Within HSE06, palladium germanide (Pd8Ge) [I4/mmm, #139] is found to have a calculated band gap Eg of 0.00 eV.